P substituting for Al at the Σ3 (111)[1-10] symmetric tilt grain boundary in CsCl-type NiAl, most stable site, one solute atom per 0.57 nm² | r²SCAN | nearest Ni neighbor distance of the P solute 2.25 angstrom | nearest Al neighbor distance of the P solute 2.87 angstrom | Bader partial charge of the P impurity atom -0.52 e | Voronoi volume of the P solute 11.5 Å³